First-principles data

When Sn5SSe3Te (I4mm) is calculated with r2SCANh (remark: doubtful), the calculated band gap is 0.39 eV.

When K₃LuMn₂O₇ (P6₃/mmc, No. 194) is calculated with PBE+U, the total magnetic moment per atom is 0.46 Bohr magnetons per atom.

We ran r²SCAN on AgPt₄Zn₃ (I4/mmm, No. 139) and found that its E_form is -0.46 eV per atom.

We ran rVV10 on C6H2F4 (P21/c) and found that its calculated band gap is 3.69 eV.

We ran GGA-PBEsol on SnGe₂SiO₈ (Cmmm, No. 65) (uniaxial strain ∥ [010]: -0.8%) and found that its m_e* is 0.25 m_0.

When C₁₂H₁₄Ru (P2₁2₁2₁, No. 19) (P = 4.5 GPa) is calculated with HSE06+D3(BJ) (remark: doubtful: the cell isn't fully relaxed), the lowest zone-center optical phonon frequency (negative if imaginary) is 52.71 cm⁻¹.

When Cs₂KRbMg₂Cd₂Sb₄ (Fmm2, No. 42) is calculated with PET-OMAD-S (machine-learned potential), the volume per atom is 33.8 Å^3/atom.

We ran PET-OMat-S (machine-learned potential) on Nb₃Ir₃Ge₂Si (P6̄2m, No. 189) and found that its G_H is 95.71 GPa, its Hill-averaged Young's modulus is 251.3 GPa, its Poisson's ratio (Hill) is 0.313, its isotropic aggregate V_P is 5.375 km/s, its aggregate shear-wave velocity V_S is 2.805 km/s and its elastic-constant Debye temperature T_D is 373.9 K.